First-principles data

Compound; Space group; Case; Method; Result
WSSe; P-3m1, no. 164; freestanding sheet, 3-layer stack; PBE+D3(BJ); "mean NN distance 2.453 angstrom; separation of the outermost nuclei along the surface normal 15.82 angstrom; average interlayer distance d 6.308 angstrom"
rutile-type zirconia (1 0 0) surface; -; 9.8 Å thick film; GGA-PBE; "mean NN distance 2.020 angstrom; film thickness measured between the outermost atomic centers 9.359 angstrom; shortest interatomic distance 1.998 angstrom"
Mg5Se2Te3 (1 0 0) surface; C2/m, no. 12; 4.6 Å thick film; r²SCAN; "mean NN distance 2.706 angstrom; film thickness measured between the outermost atomic centers 4.548 angstrom; shortest interatomic distance 2.570 angstrom"
Ta2NiS5; Cmcm; sheet, 2 layers; PBE+D3(BJ); "mean NN distance 2.341 angstrom; separation of the outermost nuclei along the surface normal 10.15 angstrom; average interlayer distance d 6.030 angstrom"
rutile tin dioxide (0 0 1) surface; P4_2/mnm, no. 136; 9.7 Å thick film; GGA-PBE; "mean NN distance 2.021 angstrom; film thickness measured between the outermost atomic centers 8.337 angstrom; shortest interatomic distance 1.982 angstrom"
ScHfSi (10-10) surface; P6_3/mmc, no. 194; 16.1 Å thick film; GGA-PBEsol; "mean NN distance 2.748 angstrom; film thickness measured between the outermost atomic centers 15.29 angstrom; shortest interatomic distance 2.636 angstrom"
aragonite-type strontium carbonate (0 0 1) surface; -; 12.6 Å thick film; GGA-PBEsol; "mean NN distance 1.537 angstrom; film thickness measured between the outermost atomic centers 11.21 angstrom; shortest interatomic distance 1.282 angstrom"
MnCoPdNi (1 1 0) surface; Pmm2, no. 25; 4.2 Å thick film; GGA-PBEsol; "mean NN distance 2.409 angstrom; film thickness measured between the outermost atomic centers 2.224 angstrom; shortest interatomic distance 2.322 angstrom"
barium hexafluorogermanate (BaGeF6); R-3m, no. 166; (11-20) face, 3.7 Å thick film; GGA-PBE; "mean NN distance 1.948 angstrom; film thickness measured between the outermost atomic centers 2.531 angstrom; shortest interatomic distance 1.829 angstrom"
NiAu; R-3m; (10-10) surface, 4.1 Å film; GGA-PBE; "mean NN distance 2.509 angstrom; film thickness measured between the outermost atomic centers 2.753 angstrom; shortest interatomic distance 2.344 angstrom"
B4PN3; -; sheet; GGA-PBE; "mean NN distance 1.518 angstrom; separation of the outermost nuclei along the surface normal 0.000 angstrom; lattice parameter a 5.405 angstrom; mean separation ⟨d⟩ between nitrogen and its 3 closest neighbors 1.504 angstrom; mean separation ⟨d⟩ between phosphorus and its 3 closest neighbors 1.746 angstrom"
WMoS2Se2; Pm, no. 6; freestanding sheet, 2-layer stack; r2SCAN+D3(BJ); "mean NN distance 2.445 angstrom; separation of the outermost nuclei along the surface normal 9.613 angstrom; average interlayer distance d 6.391 angstrom"